{"compound": "trigonal CaCd₂P₂", "space_group": "P3̄m1, No. 164", "system": "substitutional Sb impurity at the Ca site, 1 in 6", "method": "GGA-PBEsol", "unit-cell parameter a [Å]": 4.263, "c [Å]": 6.906, "⟨d⟩ from the doped site to its 6 NNs [Å]": 2.887, "volume change per atom [%]": 0.155}
{"compound": "orthorhombic platinum monosilicide", "system": "(010) surface, 3.6 Å film", "method": "GGA-PBEsol", "theoretical band gap [eV]": 0.00, "experiment": "bulk PtSi (B31, Pnma): band gap 0 eV (a metal, no gap)"}